Computed values

## Mg₂NiRhSb₂ (space group P4̄m2)
r2SCAN results
formation energy: -0.50 eV atom⁻¹